Simulation summary

ordered Ba0.25Sr0.75S (P4/mmm) (at 600 K) was studied in r2SCAN+rVV10, where its frequency below which heat is carried in 100 nm grains (50%) equals 69 cm-1 and its frequency below which heat is carried in 100 nm grains (90%) equals 128 cm-1.

holmium phosphate (I4_1/amd) (at 300 K) was studied in r²SCAN, where its frequency below which heat is carried in 100 nm grains (50%) equals 87 cm-1 and its frequency below which heat is carried in 100 nm grains (90%) equals 196 cm-1.

Within r²SCAN, Ca3InP3 (Pnma) (at 600 K) is found to have a frequency below which heat is carried in 100 nm grains (50%) of 57 cm-1 and a frequency below which heat is carried in 100 nm grains (90%) of 163 cm-1.

Within r²SCAN, Bi1 Ca2 H1 (P4/nmm) (at 300 K) is found to have a frequency below which heat is carried in 100 nm grains (50%) of 61 cm-1 and a frequency below which heat is carried in 100 nm grains (90%) of 204 cm-1.

Within r²SCAN, Ba2LuSbO6 (Fm-3m) (at 600 K) is found to have a frequency below which heat is carried in 100 nm grains (50%) of 105 cm-1 and a frequency below which heat is carried in 100 nm grains (90%) of 234 cm-1.

Be1 Cu1 Ga1 Se3 (Cm) (at 300 K) was studied in r²SCAN, where its frequency below which heat is carried in 100 nm grains (50%) equals 58 cm-1 and its frequency below which heat is carried in 100 nm grains (90%) equals 129 cm-1.

potassium tetrachlorogallate (Pnna) (at 300 K) was studied in r2SCAN+rVV10, where its frequency below which heat is carried in 100 nm grains (50%) equals 29 cm-1 and its frequency below which heat is carried in 100 nm grains (90%) equals 109 cm-1.

Cs1 Mn1 P1 (P4/nmm) (at 300 K) was studied in r2SCAN+rVV10, where its frequency below which heat is carried in 100 nm grains (50%) equals 52 cm-1 and its frequency below which heat is carried in 100 nm grains (90%) equals 167 cm-1.

Ca6 S5 (C2/m) (at 300 K) was studied in r2SCAN+rVV10, where its frequency below which heat is carried in 100 nm grains (50%) equals 114 cm-1 and its frequency below which heat is carried in 100 nm grains (90%) equals 199 cm-1.

Ba2 O1 Sb2 Zn2 (P6_3/mmc) (at 600 K) was studied in r2SCAN+rVV10, where its frequency below which heat is carried in 100 nm grains (50%) equals 57 cm-1 and its frequency below which heat is carried in 100 nm grains (90%) equals 115 cm-1.

Sr2ZnGe2OS6 (P-421m) (at 600 K) was studied in r²SCAN, where its frequency below which heat is carried in 100 nm grains (50%) equals 42 cm-1 and its frequency below which heat is carried in 100 nm grains (90%) equals 115 cm-1.

CuInMo2O8 (C2/c) (at 600 K) was studied in r²SCAN, where its frequency below which heat is carried in 100 nm grains (50%) equals 70 cm-1 and its frequency below which heat is carried in 100 nm grains (90%) equals 331 cm-1.

Within r2SCAN+U, Mg31 Ni1 O32 (Pm-3m) (at 600 K) is found to have a frequency below which heat is carried in 100 nm grains (50%) of 164 cm-1 and a frequency below which heat is carried in 100 nm grains (90%) of 446 cm-1.

Within r²SCAN, Ag1 Au1 F6 (P312) (at 300 K) is found to have a frequency below which heat is carried in 100 nm grains (50%) of 41 cm-1 and a frequency below which heat is carried in 100 nm grains (90%) of 150 cm-1.

Within r²SCAN, Al1 I1 O6 Sr1 (P-31c) (at 600 K) is found to have a frequency below which heat is carried in 100 nm grains (50%) of 86 cm-1 and a frequency below which heat is carried in 100 nm grains (90%) of 289 cm-1.

Within r²SCAN, Na4 O5 U1 (I4/m) (at 300 K) is found to have a frequency below which heat is carried in 100 nm grains (50%) of 77 cm-1 and a frequency below which heat is carried in 100 nm grains (90%) of 445 cm-1.

Within r²SCAN, LiEuO2 (Pnma) (at 300 K) is found to have a frequency below which heat is carried in 100 nm grains (50%) of 69 cm-1 and a frequency below which heat is carried in 100 nm grains (90%) of 179 cm-1.

Within r²SCAN, cubic perovskite BaRuO3 (Pm-3m) (at 300 K) is found to have a frequency below which heat is carried in 100 nm grains (50%) of 151 cm-1 and a frequency below which heat is carried in 100 nm grains (90%) of 298 cm-1.

Within r2SCAN+rVV10, Ag2 Sn1 Te3 (Cmc2_1) (at 300 K) is found to have a frequency below which heat is carried in 100 nm grains (50%) of 28 cm-1 and a frequency below which heat is carried in 100 nm grains (90%) of 76 cm-1.

Ni1 O8 V3 (P1) (at 300 K) was studied in r2SCAN+U, where its frequency below which heat is carried in 100 nm grains (50%) equals 86 cm-1 and its frequency below which heat is carried in 100 nm grains (90%) equals 259 cm-1.

Ag1 O8 P2 Ru1 (C2/m) (at 300 K) was studied in r²SCAN, where its frequency below which heat is carried in 100 nm grains (50%) equals 109 cm-1 and its frequency below which heat is carried in 100 nm grains (90%) equals 276 cm-1.

S1 Se1 Zr1 (P2_1/m) (at 300 K) was studied in r2SCAN+rVV10, where its frequency below which heat is carried in 100 nm grains (50%) equals 72 cm-1 and its frequency below which heat is carried in 100 nm grains (90%) equals 135 cm-1.

Cu2 Mg1 O4 (R3m) (at 600 K) was studied in r²SCAN, where its frequency below which heat is carried in 100 nm grains (50%) equals 86 cm-1 and its frequency below which heat is carried in 100 nm grains (90%) equals 223 cm-1.

Within r2SCAN+rVV10, K2NaAlAs2 (Ibam) (at 300 K) is found to have a frequency below which heat is carried in 100 nm grains (50%) of 59 cm-1 and a frequency below which heat is carried in 100 nm grains (90%) of 195 cm-1.

Within r²SCAN, perovskite neodymium gallate (at 300 K) is found to have a frequency below which heat is carried in 100 nm grains (50%) of 75 cm-1 and a frequency below which heat is carried in 100 nm grains (90%) of 325 cm-1.

Within r2SCAN+U, V2MoSiO6 (P1) (at 600 K) is found to have a frequency below which heat is carried in 100 nm grains (50%) of 110 cm-1 and a frequency below which heat is carried in 100 nm grains (90%) of 208 cm-1.

Na4BaCl6 (Cmcm) (at 300 K) was studied in r2SCAN+rVV10, where its frequency below which heat is carried in 100 nm grains (50%) equals 67 cm-1 and its frequency below which heat is carried in 100 nm grains (90%) equals 145 cm-1.

Within r²SCAN, Ca1 Ga1 Ge1 N1 Sr1 (P2_1/m) (at 300 K) is found to have a frequency below which heat is carried in 100 nm grains (50%) of 64 cm-1 and a frequency below which heat is carried in 100 nm grains (90%) of 127 cm-1.

Within r²SCAN, Ge1 Lu2 O5 (C2/c) (at 300 K) is found to have a frequency below which heat is carried in 100 nm grains (50%) of 54 cm-1 and a frequency below which heat is carried in 100 nm grains (90%) of 224 cm-1.

Ga2 S3 Se1 Zn1 (P1) (at 600 K) was studied in r²SCAN, where its frequency below which heat is carried in 100 nm grains (50%) equals 55 cm-1 and its frequency below which heat is carried in 100 nm grains (90%) equals 89 cm-1.

Ag2BeGeSe4 (I-4) (at 300 K) was studied in r²SCAN, where its frequency below which heat is carried in 100 nm grains (50%) equals 37 cm-1 and its frequency below which heat is carried in 100 nm grains (90%) equals 103 cm-1.

Within r2SCAN+rVV10, Cs2NaScP2 (Ibam) (at 300 K) is found to have a frequency below which heat is carried in 100 nm grains (50%) of 49 cm-1 and a frequency below which heat is carried in 100 nm grains (90%) of 178 cm-1.